* CsMgBeF5 (P1): GGA-PBEsol average electron effective mass 0.59 m₀
* SrBe2PAs (I4mm): r²SCAN average electron effective mass 0.57 m₀